First-principles data

Q: What does rev-vdW-DF2 + harmonic transition-state theory give for diffusion of subsurface S toward the Ti(0001) surface (1.9 S atoms/nm², from its most stable site up to 2.15 Å deep to that on the surface) (remark: not checked against measurements; magnetic, but relaxed without spin; a whole plane shifted sideways, so it may depend on the slab's size; rough, as the saddle is mainly a motion of other atoms)?
A: The log10 of the rate coefficient in 1/s at 200 °C is 10.4, the log10 of the rate coefficient in 1/s at 300 °C is 10.8 and the log10 of the rate coefficient in 1/s at 400 °C is 11.2.

Task: estimate the transition-state theory with Eckart tunneling on PBE0-D3(BJ)//ωB97X-D3(BJ) result for the gas-phase oxidative addition Pt(CH3)2(CO)2 + H2O → PtH(CH3)2(OH)(CO)2 (remark: the same calculation in ωB97M-V missed its lab check on rates; may be far slower at low pressure).
Answer: log10 k_HPL at 100 °C (k in cm³/molecule/s) -52.6, log10 k_HPL at 200 °C (k in cm³/molecule/s) -44.5, log10 k_HPL at 300 °C (k in cm³/molecule/s) -39.0 and log10 k_HPL at 400 °C (k in cm³/molecule/s) -35.2

Q: What does rev-vdW-DF2 give for the band of the O-H stretch of hydrogen-bonded OH bonded to Si (one mode per cell) at the reacting site after the step O-H* + SiMe3Cl → O-SiMe2Cl* + CH4 on amorphous SiO2 with a surface OH density of 4.1 nm⁻² (1.5 nm² cell) (remark: one small patch, and a learned potential made the glass; the product may have lower forms)?
A: The avg. bond length (stretching bonds) is 0.985 Å.

Task: estimate the r²SCAN+rVV10//rev-vdW-DF2 result for the reaction MoCl4(g) + 4 SiH2I2(g) → MoSi2(s) + 2 SiCl2(g) + 8 HI(g) (remark: this method missed its lab check, putting depositions too far uphill).
Answer: reaction energy (electronic) 4.78 eV, reaction free energy ΔG(T = 200 °C, p_i = 1 bar for each gas) 1.47 eV, reaction free energy ΔG(T = 300 °C, p_i = 1 bar for each gas) 0.87 eV and reaction free energy ΔG(T = 400 °C, p_i = 1 bar for each gas) 0.26 eV

Q: What does harmonic transition-state theory on r²SCAN+rVV10//rev-vdW-DF2 give for the reaction AlH3(N(CH3)3)* → AlH2(N(CH3)3)* + H* on Al-terminated Al3Ti(110) precovered with 7.1 CH3 per nm² (1.4 nm² cell) (remark: the same calculation in rev-vdW-DF2 missed its lab check on clean surfaces' barriers; an adsorbed state may be short-lived; the layer has a lower arrangement that the search missed; the layer rearranges into a higher form than its reference, and a lower one may exist; the search may have missed a lower arrangement of the layer; the layer is metastable; may be too fast, as any rise to the separated fragments isn't counted)?
A: The log10(k_f/s⁻¹) at 200 °C is 9.3, the log10(k_f/s⁻¹) at 300 °C is 9.9 and the log10(k_f/s⁻¹) at 400 °C is 10.4.

Task: estimate the PBEsol ΔSCF on r²SCAN geometries result for the complex formed by H in an interstitial position and a N substitutional on Se (H_i–N_Se) in cubic ZnSe (charge 0, atom: Zn with 1 N at 1.99 Å and 3 Se at 2.48 to 2.54 Å, 2.0 Å from the defect) (remark: such values missed their lab check, which had only other elements).
Answer: Zn 2p core-electron binding energy shift (ΔCEBE) relative to the pristine lattice -0.26 eV

Q: What does harmonic transition-state theory on RPBE//rev-vdW-DF2 give for Al(C2H5)3* → Al(C2H5)2* + C2H5* on F-precovered, Al-terminated RuAl(100) (11.2 F/nm²) (1.07 nm² cell) (remark: the layer rearranges into a higher form than its reference, and a lower one may exist; it may split as it lands; may be too fast, as any rise to the separated fragments isn't counted)?
A: The log10(k_f/s⁻¹) at 200 °C is 12.5, the log10(k_f/s⁻¹) at 300 °C is 12.6 and the log10(k_f/s⁻¹) at 400 °C is 12.6.

Task: estimate the r²SCAN+rVV10 result for a shorted capacitor of polar (Pca21) Hf0.5Zr0.5O2 (001) between O-ended RuO2(100) electrodes (8 cation planes thick, ordered alloy, rutile RuO2 strained to fit the film, abrupt single-domain model, polarization counted from cubic fluorite, with 1/2 O added and 1/2 H added for each outermost cation at its top interface, polarized away from the top interface, planes counted from the interface that the polarization points away from) (remark: not checked against measurements; the film became distorted at an interface).
Answer: polar cation–anion off-centring along the film normal in cation layer 7 0.18 Å

Task: estimate the PBE0-D3(BJ)/SMD//B3LYP-D4 result for the aqueous cleavage of the Si-O bond of Si(OH)3-OSiH3 (a cluster model of SiO2) by H3PO4 (4 further explicit waters, etchant at 1 mol/L, associative path) (remark: this method missed its lab check).
Answer: Δ‡G at 25 °C (greatest increase from the reactants or any preceding local minimum) 62.1 kJ/mol and log10(k_Eyring/s⁻¹) per bond at 25 °C with 1 mol/L etchant 1.9

Task: estimate the DFT-r2SCAN result for a B-on-N antisite (BN) in BN [F-43m, cubic] (net spin 0 μB at charge +2 and 1 μB at charge +1) (remark: the spin is unsure; one charge would lose its carrier to a band; such barriers missed their lab check, and real ones can be far lower).
Answer: classical activation energy for hole capture at charge +1, from the CC diagram 0.23 eV and Marcus-theory energy barrier to hole capture, initial charge +1 0.21 eV

Task: estimate the rev-vdW-DF2 result for an ordered monolayer of the phosphonic acid C4H11O3P (R-PO(OH)2 → RPO3H* + H*, R = butyl, H* on a surface anion) on uncoated GaN(10-10) substrate (4.06 molecules per nm², 2 per cell) (remark: this kind of calculation missed its lab check; such changes were mostly too negative; protons moved, so the layer isn't quite the equation's product).
Answer: WF shift vs. uncoated substrate (flat-band vacuum-level step) 0.41 eV

Q: What does rev-vdW-DF2//r²SCAN+rVV10 give for the etch step (*Si)(*SiH)Si(OH)2 + OH(g) → (*SiH)Si(OH)3 + *Si• (OH• breaking the Si-Si back bond; once the site has reacted with 1 H2O) on Si(110) terminated with one H per outermost Si atom (1.25 nm² cell) (remark: not checked against measurements)?
A: The reaction energy from the separated reactants to the product is -3.57 eV.